DFT results

compound & space group & functional & result \\
\hline
monoclinic Sn$_{3}$O$_{4}$ & P2$_{1}$/c & HSE06+D3 & cell length a 8.151 Å; b lattice parameter 4.853 Å; lattice constant c 5.765 Å; mass density 6.137 g/cm³; mean nearest-neighbor separation 2.065 Å; angle between the a and c axes of the conventional cell 94.45 deg \\
TiTa3NbC5 & Cm & r²SCAN & cell length a 10.42 Å; b lattice parameter 3.139 Å; lattice constant c 7.703 Å \\